{"formula": "bixbyite In2O3", "sg": "Ia-3", "case": "Hf on In's site next to a vacancy of O, on the In site with 6 O neighbours at a mean 2.19 Å, net spin 1 μB at charge +2 and 0 μB at charge +1", "xc": "r2SCAN + one-dimensional multiphonon theory with HSE06 coupling", "remark": "the pair isn't bound at some charges; from an extrapolated curve; near or past the s-wave limit, so it only shows fast capture; such values missed their lab check badly, and real capture can be far faster", "direct multiphonon capture cross-section at 300 K (electron capture at charge +2) [cm²]": 2.9e-13}
{"formula": "Si", "case": "defect pair of N in an interstitial position and a substitutional Sn dopant, net spin 0 μB at charge +1 and 1 μB at charge 0", "xc": "HISS + one-dimensional multiphonon theory with HSE06 coupling", "remark": "from an extrapolated curve; other routes probably dominate; such values missed their lab check badly, and real capture can be far faster", "direct multiphonon capture cross-section at 300 K (electron capture at charge +1) [cm²]": 5.1e-20}
{"formula": "low quartz (SiO2)", "case": "defect pair of a Zr-on-Si substitution and a Ga-on-Si substitution, net spin 1 μB at charge 0 and 0 μB at charge -1", "xc": "r2SCAN + one-dimensional multiphonon theory with HSE06 coupling", "remark": "the pair isn't bound at some charges; from an extrapolated curve; near or past the s-wave limit, so it only shows fast capture; depends on where the coupling is taken; such values missed their lab check badly, and real capture can be far faster", "direct multiphonon capture cross-section at 300 K (hole capture at charge -1) [cm²]": 2.4e-13}
{"formula": "AlN", "case": "P-on-Al substitution, net spin 1 μB at charge -1 and 0 μB at charge -2", "xc": "DD-r2SCAN + one-dimensional multiphonon theory with HSE06 coupling", "remark": "one charge is never the lowest (negative U); such values missed their lab check badly, and real capture can be far faster", "direct multiphonon capture cross-section at 300 K (electron capture at charge -1) [cm²]": 3.2e-18}
{"formula": "HfSiO4", "sg": "I4_1/amd, No. 141", "case": "Sn-on-Hf substitution, net spin 1 μB at charge +1 and 0 μB at charge 0", "xc": "DD-r2SCAN + one-dimensional multiphonon theory with HSE06 coupling", "remark": "from an extrapolated curve; such values missed their lab check badly, and real capture can be far faster", "direct multiphonon capture cross-section at 300 K (hole capture at charge 0) [cm²]": 1.9e-15}
{"formula": "monoclinic ZrO2", "sg": "P21/c", "case": "Pb on Zr's site, net spin 1 μB at charge -1 and 0 μB at charge -2", "xc": "r2SCAN + one-dimensional multiphonon theory with HSE06 coupling", "remark": "one charge is never the lowest (negative U); such values missed their lab check badly, and real capture can be far faster", "direct multiphonon capture cross-section at 300 K (electron capture at charge -1) [cm²]": 3.6e-19}
{"formula": "alpha-quartz GeO2", "sg": "P3_121, No. 152", "case": "S-on-O substitution, net spin 1 μB at charge +1 and 0 μB at charge 0", "xc": "HSE06 + one-dimensional multiphonon theory", "remark": "the same atoms are lower as another defect; such values missed their lab check badly, and real capture can be far faster", "direct multiphonon capture cross-section at 300 K (hole capture at charge 0) [cm²]": 1.8e-17, "direct multiphonon capture cross-section at 150 K (hole capture at charge 0) [cm²]": 1.5e-17, "direct multiphonon capture cross-section at 450 K (hole capture at charge 0) [cm²]": 2.4e-17, "direct multiphonon capture coefficient at 300 K (hole capture at charge 0) [cm³/s]": 6.5e-11, "activation energy of the capture cross-section near 300 K (hole capture at charge 0) [eV]": 0.02}
{"formula": "3C-SiC", "sg": "F-43m", "case": "Co on Si's site, net spin 0 μB at charge +1 and 1 μB at charge 0", "xc": "HSE06 + one-dimensional multiphonon theory", "remark": "a lower electronic state was found; from an extrapolated curve; other routes probably dominate; such values missed their lab check badly, and real capture can be far faster", "direct multiphonon capture cross-section at 300 K (electron capture at charge +1) [cm²]": 3.4e-17, "direct multiphonon capture cross-section at 150 K (electron capture at charge +1) [cm²]": 4.5e-17, "direct multiphonon capture cross-section at 450 K (electron capture at charge +1) [cm²]": 4.3e-17, "direct multiphonon capture coefficient at 300 K (electron capture at charge +1) [cm³/s]": 7.1e-10, "activation energy of the capture cross-section near 300 K (electron capture at charge +1) [eV]": 0.00}
{"formula": "cubic Y2O3", "sg": "Ia-3", "case": "Si on Y's site, on the Y site with 6 O neighbours at a mean 2.28 Å, net spin 0 μB at charge +1 and 1 μB at charge 0", "xc": "r2SCAN + one-dimensional multiphonon theory with HSE06 coupling", "remark": "one charge is never the lowest (negative U); from an extrapolated curve; near or past the s-wave limit, so it only shows fast capture; depends on where the coupling is taken; such values missed their lab check badly, and real capture can be far faster", "direct multiphonon capture cross-section at 300 K (electron capture at charge +1) [cm²]": 2.4e-13}
{"formula": "anatase (TiO2)", "case": "Ti vacancy, net spin 2 μB at charge 0 and 1 μB at charge -1, in a metastable form at charge 0", "xc": "r2SCAN + one-dimensional multiphonon theory with HSE06 coupling", "remark": "one charge is never the lowest (negative U); one vibration describes it poorly; from an extrapolated curve; other routes probably dominate; such values missed their lab check badly, and real capture can be far faster", "direct multiphonon capture cross-section at 300 K (electron capture at charge 0) [cm²]": 4.2e-20}
{"formula": "GaAs", "case": "defect pair of the Ga vacancy and As on the Ga site, net spin 1 μB at charge 0 and 0 μB at charge -1", "xc": "HSE06 + one-dimensional multiphonon theory", "remark": "from an extrapolated curve; other routes probably dominate; such values missed their lab check badly, and real capture can be far faster", "direct multiphonon capture cross-section at 300 K (electron capture at charge 0) [cm²]": 2.1e-23, "direct multiphonon capture cross-section at 450 K (electron capture at charge 0) [cm²]": 2.2e-21, "direct multiphonon capture coefficient at 300 K (electron capture at charge 0) [cm³/s]": 1e-15, "activation energy of the capture cross-section near 300 K (electron capture at charge 0) [eV]": 0.33}
{"formula": "A-La2O3", "case": "vanadium-on-La substitution, net spin 1 μB at charge +1 and 2 μB at charge 0", "xc": "HISS + one-dimensional multiphonon theory with HSE06 coupling", "remark": "other routes probably dominate; depends on where the coupling is taken; such values missed their lab check badly, and real capture can be far faster", "direct multiphonon capture cross-section at 300 K (electron capture at charge +1) [cm²]": 2.1e-16}